crystal  symmetry  system  method  result
TaSiTe  P4/nmm  -  r²SCAN+rVV10  near-Fermi-level density of states (DOS, window half-width ≈ 0.4 eV) 0.406 states/eV per atom
Fe6Co2PdNi3  P2/m  point defect Cu_Co, 1 in 4  PBEsol  near-Fermi-level density of states (DOS, window half-width ≈ 0.4 eV) 0.950 states/eV per atom; spin polarisation of the electronic states near the Fermi level -30.94 %; total spin magnetic moment of the cell 39.92 μB; largest single-site spin moment (m_max) 2.658 μB